Computed values

Compound; Symmetry; System; Theory; Remark; Result
Pb2Hg2S3Te; Pmmm; on the lattice of Cd2Hg2S3Te; HSE; -; density of states within about 0.2 eV of the Fermi level 0.148 states/eV per atom
NaTiSe4; P21/c; +1% biaxial strain in the (010) plane; r²SCAN; -; "energy relative to the unstrained cell 0.845 meV/atom; mean in-plane stress, positive in tension 0.545 GPa"
Sr₂AlNbO₆; P4/mmm; [001] axis strained uniaxially by -2%; GGA-PBEsol; -; volume 11.8 Å³ per atom
MgCdZn₄O₆; P3; +3% (0001) biaxial strain, out-of-plane dimension fixed; GGA-PBEsol; doubtful: two programs disagree under PBEsol; energy relative to the unstrained cell 19.03 meV/atom